## indium bismuth phosphide In2BiP (I-42d)
r²SCAN results
bulk modulus: 49 GPa

## AgVTeO6 (P-31c)
r²SCAN+U results
bulk modulus: 86 GPa

## MoGe2 (P6222)
r²SCAN results
bulk modulus: 177 GPa

## alpha-AgVO3
r²SCAN+U results
bulk modulus: 42 GPa

## CuPtSbS2 (Cmc21)
r²SCAN+rVV10 results
bulk modulus: 110 GPa

## LiAsN2 (Pna21)
r²SCAN results
bulk modulus: 110 GPa

## Sc2ZrCo intermetallic (Pnma)
PBEsol results
bulk modulus: 87 GPa

## Ni2V2O7 (P21/c)
r²SCAN+U results
bulk modulus: 116 GPa